Simulation summary

(101) face of α-cristobalite (SiO2) bearing 4.9 single silanols (≡Si–OH) per square nanometre, reaction O-AlMe2* + H2O2 → O-AlMe(OOH)* + CH4 (co-reactant's ligand exchange; following O-H* + AlMe3 → O-AlMe2* + CH4; the grafted Al is bonded to one O and one OH of the surface), cell area 1.63 nm² by transition-state theory on r2SCAN+rVV10 (remark: this method missed its lab check on barriers) -> log10 of the rate constant of crossing the barrier in s⁻¹ (from the adsorbed state, 400 °C) 7.8